HgCdSeS in R3m | r2SCAN+rVV10 | formation energy -0.48 eV atom⁻¹
O13Pb3Ti2W2 in Fmm2, orthorhombic | r2SCAN+rVV10 | formation energy -2.33 eV atom⁻¹
LaLiO4Ti in P4/nmm, tetragonal | r²SCAN | formation energy -3.31 eV atom⁻¹
B4Ga2Ta3 in Immm, orthorhombic | r²SCAN | formation energy -0.55 eV atom⁻¹